{"compound": "In3GaP3Bi", "space_group": "No. 8", "method": "revTPSS", "reflectance (589 nm) [%]": 39.83, "index of refraction at 589 nm": 3.994, "extinction coefficient at 589 nm": 1.269, "index of refraction at 193 nm": 1.022, "extinction coefficient at 193 nm": 2.326}
{"compound": "Al5Ga2P4As3", "space_group": "No. 160", "system": "+1.5% equibiaxial strain in (10-10)", "method": "r2SCAN", "cell volume per atom [A^3/atom]": 22}
{"compound": "C15 Co2Ti", "method": "PBEsol+DMFT", "largest local d moment surviving at long times in the paramagnet [μB]": 0.226, "largest equal-time local magnetic moment of any d shell [μB]": 1.634, "mass enhancement m*/m": 1.401}
{"compound": "Mo3Se2S2", "space_group": "No. 12", "method": "PBEsol", "average DOS within approximately ±0.2 eV of the Fermi level [states/eV per atom]": 0.674}
{"compound": "NbScO4", "space_group": "No. 65", "system": "uniaxial [100] strain of -1.6%", "method": "HLE16", "orientationally averaged electronic relative permittivity εr,∞": 5.657, "mean long-wavelength refractive index": 2.378}
{"compound": "Al8Au", "space_group": "No. 139", "system": "-1.5% equibiaxial strain in (100)", "method": "PBEsol", "cell volume per atom [A^3/atom]": 16}
{"compound": "Cu3Mo2", "space_group": "No. 129", "method": "LDA", "formation enthalpy [eV atom⁻¹]": 0.2}
{"compound": "rokühnite (H4FeO2Cl2)", "system": "uniaxial [001] strain of +1.5%", "method": "PBEsol", "remark": "doubtful", "computed VBM–CBM gap [eV]": 0.0}
{"compound": "AgIn5SeS7", "space_group": "No. 160", "method": "PET-OMat-S (machine-learned potential)", "formation enthalpy [eV atom⁻¹]": -0.5}
{"compound": "ZnCs2Cl3F2", "space_group": "No. 38", "method": "r2SCAN", "cell volume per atom [A^3/atom]": 27}
{"compound": "AgAlGeS4", "space_group": "P1", "method": "HSE06", "optical absorption threshold at 10 per micron [eV]": 3.430, "reflectance (589 nm) [%]": 20.10, "index of refraction at 589 nm": 2.616, "extinction coefficient at 589 nm": 0.144, "index of refraction at 193 nm": 2.542, "extinction coefficient at 193 nm": 1.173}
{"compound": "SnCdPb2Te4", "space_group": "No. 166", "method": "r2SCAN", "ρ_calc [g/cm^3]": 7.396, "mean distance to the closest neighbouring atom [angstrom]": 3.159, "a [angstrom]": 4.511, "cell parameter along the c axis [angstrom]": 44.17, "average distance from the Te site to its 6 nearest neighbors [angstrom]": 3.191}